silicon, $\mathrm{Be_{Si}}$; DD-RSH-CAM (remark: a further charge may be stable); highest thermodynamically stable charge state 0.00 e; lowest stable charge state -2 e
an adlayer of atomic I on Al/Sc-terminated Al3Sc(111), 1.16 nm² cell; r2SCAN+rVV10//rev-vdW-DF2 (remark: not checked against measurements); mean formation energy per adsorbate at 6.0 per nm², against I2(g) -1.85 eV; mean formation energy per adsorbate at 6.9 per nm², against I2(g) -1.79 eV; mean formation energy per adsorbate at 7.7 per nm², against I2(g) -1.61 eV
isolated neutral V–Se atom pair, lowest electronic state found, relative to the separate atoms; scalar-relativistic Hartree-Fock (remark: not checked against measurements); interaction energy at a separation of 1.2 Å 48.85 eV; interaction energy at a separation of 1.3 Å 32.48 eV; interaction energy at a separation of 1.4 Å 21.91 eV; interaction energy at a separation of 1.5 Å 14.02 eV; interaction energy at a separation of 1.6 Å 8.590 eV; interaction energy at a separation of 1.8 Å 2.432 eV
Ru (0001), bare, reaction Ru(tmm)(CO)3 → Ru(tmm)(CO)3* (between the inhibitors; Ru(tmm)(CO)3 = tricarbonyl(trimethylenemethane)ruthenium) at a full inhibitor layer of acetylacetone (enol) (bound by Hacac → C5H7O2* + ½ H2; 2.5 per nm²), less one molecule per cell,, 1.57 nm² cell; optB88-vdW//r2SCAN+rVV10 (remark: not checked against measurements); E(adsorbed products) − E(separated reactants) -2.12 eV
Ru(CO)$_{5}$ adsorption on Ru/Si-terminated CsCl-type RuSi(110); detailed balance with unit sticking on r2SCAN+rVV10//rev-vdW-DF2 (remark: the same calculation in rev-vdW-DF2 missed its lab check on binding energies); log10(k$_{des}$/s⁻¹) at 200 °C -4.7; log10(k$_{des}$/s⁻¹) at 300 °C -0.8; log10(k$_{des}$/s⁻¹) at 400 °C 2.0
OH-terminated m-ZrO$_{2}$($\bar{1}$11) (4.5 bridging OH nm⁻²), Cl atom (in Cl3Hf; bonded to Hf, and to Zr of the surface) of the adsorbed product of the step O-H* + HfCl4 → O-HfCl3* + HCl, coverage 0.75 per nm²; r2SCAN on r2SCAN+rVV10 geometries (remark: the product may have lower forms); initial-state Bader charge of Cl (no core hole) -0.72 e; Q$_{Bader}$ of Cl (final state, incl. core-hole charge) 0.03 e; change in adsorbate Bader electron population from the ground state to the core-hole state (overestimates electron transfer) 0.22
polar orthorhombic (Pca21) HfO2 with Si on 6.25% of the cation sites, (001) film at 0% biaxial strain, one quasi-random Hf30Si2O64 cell, uniform polarization reversal with oxygen crossing the cation planes, through Pbcm; LDA (remark: the same calculation in r2SCAN+rVV10 missed its lab check; real films switch at far lower fields); intrinsic coercive field from the maximum slope of the switching path, forward 20.7 MV/cm; intrinsic coercive field from the maximum slope of the switching path, backward 21.3 MV/cm
bare AlN (11$\bar{2}$0) surface, neutral Si atom on Al's site, 1.07 nm² cell; r2SCAN+rVV10 (remark: this method missed its lab check; includes a rearrangement of the surface; the reference has a trapped carrier, so it depends on that one's depth); segregation energy from the fifth atomic layer to the fourth atomic layer (negative if favourable) -0.23 eV
P in place of one Si atom in the top plane of the Ni/Si-terminated NiSi(111) surface, axes b < a < c; rev-vdW-DF2 (remark: this method missed its lab check on pure metals); energy change on replacing one silicon atom with phosphorus drawn from gaseous PH$_{3}$ less 3/2 H$_{2}$, the removed atom going to solid silicon -0.77 eV; solute segregation energy (zero at the corresponding site 4.9 Å deep, negative where this site is more stable) -0.61 eV
monoclinic hafnium oxide, $\mathrm{In_{Hf}}$-$\mathrm{V_{O}}$ pair, on the O site with 3 Hf neighbours at a mean 2.08 Å, net spin 0 μB at charge -1 and 1 μB at charge -2; HISS (remark: this method missed its lab check); (-1/-2) thermodynamic transition level above the valence band edge 6.22 eV; (-1/-2) thermodynamic transition level below the conduction band edge 0.35 eV
a-Al$_{2}$O$_{3}$/a-InGa$_{3}$Zn$_{2}$O$_{8}$ interface with a nearby oxygen vacancy, 1.9 Å into the amorphous Al2O3 from interface 1, at a site bonded to 2 Al + 1 Ga; r²SCAN (remark: one site in one model; a nearby site is lower; a lower state of another sort isn't counted; a lower structure may be missing; the same calculation in HSE06 missed its lab check); effective correlation energy U for defect charge q = +1 -0.38 eV
fcc Cu Σ3 (110)/(114) [1$\bar{1}$0] asymmetric tilt grain boundary; RPBE (remark: the same calculation in r2SCAN missed its lab check); excess energy of the grain boundary per unit area 0.384 J m⁻²
WC [P-6m2], Ag migration by the interstitial mechanism; r²SCAN; Bader charge on Ag in the most stable configuration -0.41 e; μ(Ag) in the lowest-energy state 0.0 Bohr magnetons; relaxation volume Ω$_{rel}$ of the lowest-energy state 19.7 Å³; minimum Ag-C distance in the ground state 2.02 Å; minimum Ag-W distance in the ground state 2.34 Å
aluminum [Fm$\bar{3}$m], $\mathrm{O_{i}}$; PBEsol (remark: not checked against measurements); relative formation energy of O (most stable site = 0) 0.00 eV
bare Pt(111) facet, reaction SiMe3(NMe2) → SiMe3* + NMe2* (dissociative adsorption), 1.07 nm² cell; r2SCAN+rVV10 (remark: its electronic state is in doubt); ZPE(TS) − ZPE(adsorbed state) -0.04 eV; zero-point correction to E$_{TS}$, with the separated reactants as the zero of energy -0.05 eV; ΔE$_{ZPE}$ of adsorption, prior to reaction -0.02 eV; zero-point vibrational contribution to the energy of reaction, with the separated reactants as the zero of energy and the product as the final state -0.05 eV
the reaction CH3NC(CH2)NCH3* → CH3NCCH2* + CH3N* on Si-terminated IrSi(011) (axes b < a < c); harmonic transition-state theory on RPBE//rev-vdW-DF2; log10 of the forward rate constant in s⁻¹ at 200 °C 1.7; log10 of the forward rate constant in s⁻¹ at 300 °C 3.7; log10 of the forward rate constant in s⁻¹ at 400 °C 5.1; log10 of the site-normalized backward rate constant in s⁻¹ at unit coverages, 300 °C 4.9
decomposition of chemisorbed or physisorbed HCN to surface-bound CN and H on Al/Ir-terminated IrAl(110); rev-vdW-DF2; C-H bond length in the transition state (breaking bond) 1.20 Å; absolute value of the transition-state imaginary frequency, frozen slab 489 1/cm; q$_{Bader}$(ads) at the TS -0.67 e; ZPE(TS) − ZPE(reactant state) -0.10 eV
W (110), bare, reaction SiH2(NEt2)2 → SiH(NEt2)2* + H* (SiH2(NEt2)2 = bis(diethylamino)silane) at a full inhibitor layer of aniline (bound by aniline → C6H6N* + ½ H2; 2.0 per nm²), 1.48 nm² cell; r2SCAN+rVV10 (remark: not checked against measurements; from a constrained structure, not a true saddle); saddle-point energy relative to the isolated reactants -2.27 eV; shift of the transition-state energy by the inhibitor, inhibited less uninhibited surface, each at its best site 1.69 eV
Ca/Zr co-substituted wurtzite GaN with cation-site fractions of 4.17% Ca and 4.17% Zr, stress-free, one quasi-random Ga44Ca2Zr2N48 cell; LDA (remark: not checked against measurements); κ$_{⊥}$ (static, perpendicular to c, fixed strain) 10.21; ε$_{33}$^S (static) 11.67
dissociation of adsorbed CH$_{3}$N into CH$_{2}$N* and H* on Si-terminated NiSi$_{2}$(111); r2SCAN+rVV10//rev-vdW-DF2 (remark: not checked against measurements); energy change of the surface reaction, each species adsorbed on its own -0.27 eV
gallium nitride, $\mathrm{Ag_{Ga}}$, charge -2, no free-carrier scattering, 1e20 defects/cm³, averaged over directions; r2SCAN + T-matrix and Boltzmann transport (remark: this method missed its lab check on dopants that give free carriers; the defect's scattering is probably a little low); lattice thermal conductivity at room temperature with defect scattering from force-constant changes only 102 W m⁻¹ K⁻¹
Ta_3 cluster on the bare buckled-dimer Ge(100) surface in its p(2×2) cell, lowest form found, including any reaction with the surface; r2SCAN+rVV10 (remark: this method missed its lab check; may include a change of the surface itself; an atom lies within the surface; it reacts with the surface, and a lower structure may well be missing); energy per atom to break the cluster up completely into isolated adatoms on the surface 0.51 eV; excess energy per atom relative to the bulk metal 1.01 eV; per-atom atomization energy of the supported cluster, to free atoms and the bare surface 7.30 eV
Mo (110), bare, reaction [O]* + MoCl5 → Cl* + [O]MoCl4* at a full inhibitor layer of pivalic acid (bound by tBuCOOH → C5H9O* + O* + ½ H2; 2.6 per nm²), 1.54 nm² cell, gas at 10 Pa; transition-state theory on optB88-vdW//r2SCAN+rVV10 (remark: not checked against measurements; from a constrained structure, not a true saddle; other bonds change too; the adsorbed precursor is ionized, so this holds only at about one per cell; the product can fall back, so it assumes a further step that takes 1 s; the rate leaves out the wait in a deeper state, so may be far too fast; the top may be a constrained point on the way into the layer; with estimated vibrations); log10(net TOF / s⁻¹) at 250 °C, without competing reactions -2.0; log10(net TOF / s⁻¹) at 400 °C, without competing reactions -4.8; log10(net TOF / s⁻¹) at 550 °C, without competing reactions -6.5
α-quartz silica [P3$_{2}$21], $\mathrm{As_{Si}}$-$\mathrm{O_{i}}$ pair, charge -1, atom: Si with 5 O at 1.67 to 1.87 Å, 1.7 Å from the defect; r²SCAN; ground-state partial charge on silicon from Bader analysis 3.22 e; Bader charge difference Δq of Si (defective minus pristine crystal) -0.01 e
wurtzite-type AlN with lanthanum substituted on 33.3% of the cation sites, stress-free, one quasi-random Al32La16N48 cell, single domain; r²SCAN (remark: not checked against measurements); elastic constant C$_{11}$ 200 GPa; elastic constant C$_{12}$ 111 GPa; elastic constant C$_{13}$ 100 GPa; elastic constant C$_{33}$ 234 GPa; elastic constant C$_{44}$ 44 GPa
amorphous Al$_{2}$O$_{3}$ on ($\bar{2}$01) β-Ga$_{2}$O$_{3}$, O atom (bonded to 3 Al at 1.75 to 1.85 Å; 1.1 Å into the amorphous Al2O3 from the interface) in a stack; HSE06 (remark: one small model of the interface; the glass has partly ordered); IAO atomic charge of oxygen in the electronic ground state -0.88 e
Si-terminated ZrSi$_{2}$(021) surface with an adsorbed NO layer (lattice constants c < a < b), 0.92 nm² cell; harmonic free energies on optB88-vdW//rev-vdW-DF2 (remark: not checked against measurements; rough, and ignores reactions; a lower bound, as no denser layer was counted); equilibrium adsorbate coverage at 200 °C, p(NO) = 10 Pa 10.9 per nm²; equilibrium adsorbate coverage at 300 °C, p(NO) = 10 Pa 10.9 per nm²; equilibrium adsorbate coverage at 400 °C, p(NO) = 10 Pa 8.7 per nm²
C$_{2}$H$_{6}$ adsorbed on the Si/Ti-terminated Ti$_{5}$Si$_{3}$(0001) surface; rev-vdW-DF2 (remark: this method missed its lab check on binding energies; the program warned about an electronic state); harmonic free energy of adsorption at 10 Pa and 200 °C 0.68 eV; harmonic free energy of adsorption at 10 Pa and 300 °C 0.89 eV; harmonic free energy of adsorption at 10 Pa and 400 °C 1.10 eV
amorphous TiO$_{2}$ surface bearing 4.1 OH groups per nm², reaction O-H* + Hf(NMe2)4 → O-Hf(NMe2)3* + HNMe2 (Hf(NMe2)4 = tetrakis(dimethylamido)hafnium) at a full inhibitor layer of trimethoxy(propyl)silane (bound by Si(nPr)(OMe)3 + H* → SiC5H13O2* + CH4O; 2.0 per nm²), 1.46 nm² cell, gas at 10 Pa; transition-state theory on r2SCAN+rVV10 (remark: not checked against measurements; one patch of a glass that a learned potential made; other bonds change too; with estimated vibrations); Arrhenius activation energy of the gaseous product's desorption step, 250 °C 0.65 eV; log10 of the product desorption prefactor in s⁻¹ (250 °C) 18.0; log10(k$_{des}$/s⁻¹) of the gaseous product at 250 °C 11.7
B-doped SiGe (F-43m, 7.3×10²⁰ cm⁻³, 3.12% of Si sites substituted), ordered alloy, periodic array of neutral dopants, at the undoped r2SCAN lattice, no spin-orbit coupling; TASK on r2SCAN geometries (remark: not checked against measurements); dopant-induced VB edge shift (host-core reference) 0.084 eV; Bloch character retained by the valence band edge 99 %; B contribution to the valence band maximum 1.7 %; doping-induced conduction band edge shift (aligned at the host cores) 0.065 eV; conduction-band-edge spectral weight after doping 100 %; percentage contribution of boron to the conduction band minimum (CBM) 0.8 %
gas-phase reaction RuHI2 → RuI + HI; transition-state theory on ωB97M-V//PBE0-D3(BJ) (remark: not checked against measurements; the saddle lies below the separated products; unsure, as CCSD(T) disagrees; spin-orbit coupling is treated only roughly); common logarithm of the unimolecular rate coefficient in the high-pressure limit (s⁻¹), 200 °C -3.8; common logarithm of the unimolecular rate coefficient in the high-pressure limit (s⁻¹), 300 °C -0.3; common logarithm of the unimolecular rate coefficient in the high-pressure limit (s⁻¹), 400 °C 2.2
gaseous Mo(iPrCp)H, name: hydrido(isopropylcyclopentadienyl)molybdenum; r2SCAN-D4//ωB97X-D3(BJ) (remark: a ground state's spin is unsure); electronic spin-state splitting E$_{quintet}$ − E$_{triplet}$ 0.07 eV